Simulation summary

MgPbBr4 (P2/m), Sb substituting for Pb, 1 in 4 by HSE06+D3(BJ) (remark: doubtful: it includes the strain energy of another functional's geometry) → substitutional energy 2.45 eV
Rh4Cu2B3 (Amm2), neutral Rh-site vacancy (VRh) (site 2 of 4), 36-atom cell, from the pure elements by DFT (PBEsol) → formation energy 2.67 eV
ordered Ga0.5Al0.5Te0.375Se0.625 (P3m1), Sb substitutional on Se (SbSe) (site 2 of 5), 1 in 20 by DSH → computed largest gap near E_F 1.010 eV, computed energy separation between the highest filled and lowest empty states 0.410 eV, net magnetic moment of the simulation cell (spin only) 1 Bohr magnetons, largest on-site spin moment 0.212 Bohr magnetons
LaBi2AlO6 (R3), Sc substitutional on La (ScLa), 1 in 4 by HSE06 hybrid DFT → computed largest gap near E_F 4.024 eV, computed energy separation between the highest filled and lowest empty states 4.024 eV
ordered Ga0.5Al0.5P0.25Sb0.25As0.5 (Pm) by HSEsol → Ga2Al2PAs3–Ga2Al2PSb3 mixing energy (Pmm2 endmembers as reference) 18.33 meV per atom
Bi3SbS2Se4 (Pm) by rVV10 → ΔE_f -0.37 eV/atom
Au2In3 (P63/mmc), (0001) surface, 19.9 Å film by WC → work function Φ 3.85 eV
hexagonal YSi2 by r2SCAN+D3(BJ)-ATM → D(E) averaged from about 0.4 eV below to about 0.4 eV above E_F 0.510 states/eV per atom
KTlCl2 (R3m), (11-20) surface, 6.5 Å film by mBEEF → ionization potential 6.12 eV
FeNiGe (P6_3/mmc), (11-20) face, 8.0 Å film by r2SCAN meta-GGA (remark: not the ground state) → work function Φ 4.75 eV
CoCu2Al4, (100) film, about 12 Å thick (on the ordered crystal's own axes) by SCAN+rVV10 → work function Φ 4.25 eV
W4Ag (I4/m), Au substitutional on Ag (AuAg), 1 in 5 by DFT (PBEsol) → D(E) averaged from about 0.4 eV below to about 0.4 eV above E_F 0.771 states/eV per atom
distorted 1T-NbTe2 by HSE06 hybrid DFT → D(E) averaged from about 0.4 eV below to about 0.4 eV above E_F 0.341 states/eV per atom
GeSiN2O (Cc), (010) surface, 11.3 Å film by HSE06 hybrid DFT → computed VBM–CBM gap 3.97 eV
SnSb2Te4 (R-3m), Li substitutional on Sn (LiSn), 1 in 4 by MACE-MPA-0 (machine-learned potential) (remark: doubtful: it includes the strain energy of another functional's geometry) → substitutional energy -0.92 eV
TiSn3S7Se (Pm), sheet, 1 layer by r2SCAN+D3(BJ) → energy of cleavage 0.30 J m⁻²
MoRu2, (0001) film, about 13 Å thick, with Fe for the outermost Ru by r2SCAN meta-GGA → computed VBM–CBM gap 0.00 eV
La2PtPd2 (Immm), (010) surface, 13.3 Å film by DFT (PBEsol) → surface energy σ 1.12 J m⁻²
Ti5Hf2C2N5 (P-1), neutral N-site vacancy (VN) (next to 6 Ti), 28-atom cell by HSE06 hybrid DFT → D(E) averaged from about 0.4 eV below to about 0.4 eV above E_F 0.270 states/eV per atom
CuMn5S8 (F-43m) by HISS → largest on-site spin moment 4.098 Bohr magnetons
Ti4V2C3N3 (P4mm), neutral V vacancy (next to 5 C and 1 N), 48-atom cell by HSE06 hybrid DFT → D(E) averaged from about 0.4 eV below to about 0.4 eV above E_F 0.284 states/eV per atom
SrBeAsH (P3m1), (11-20) face, 5.9 Å film by MS-B86bl → EA 2.60 eV
D022 TiAl3 (I4/mmm), Sb substitutional on Ti (SbTi), 20% Sb by r2SCAN meta-GGA → lattice constant a 3.945 Å, unit cell dimension c 8.370 Å, average nearest-neighbor distance at the 12-coordinate dopant site 2.938 Å, relative change in volume per atom 4.038 %
VPd9Sn2 (P4/mmm), In substituting for Sn, 1 in 4 by MS-PBEl → D(E) averaged from about 0.4 eV below to about 0.4 eV above E_F 0.562 states/eV per atom, DOS spin polarization near E_F 22.09 %, largest on-site spin moment 1.451 Bohr magnetons